Simulation summary

Ag2Zn8Ga (C2/m) / DFT-r2SCAN / absorption of a small sphere in water (400 to 700 nm): 7.5 μm²/μm³ / absorption of a small sphere in water (700 to 1350 nm): 1.4 μm²/μm³
intermetallic Zr3NiAu2Al3 (P-62m) / DFT-r2SCAN / quadrupole coupling size (Ni): 7.32 MHz / highest NQR line (Ni): 3.66 MHz / field gradient Vzz (Al): 1.04 ×10²¹ V/m² / field gradient's asymmetry (Al): 0.31 / quadrupole coupling size (Al): 3.67 MHz / highest NQR line (Al): 1.08 MHz
intermetallic CaMg4 (Immm) / DFT-r2SCAN / states at the Fermi level: 0.55 per eV per atom
sodium lithium aluminum fluoride (NaLiAlF5) (C2/c) / DFT-r2SCAN / quadrupole coupling size (Li): 0.052 MHz / highest NQR line (Li): 0.027 MHz / field gradient Vzz (Al): 1.76 ×10²¹ V/m² / field gradient's asymmetry (Al): 0.43 / quadrupole coupling size (Al): 6.24 MHz / highest NQR line (Al): 1.81 MHz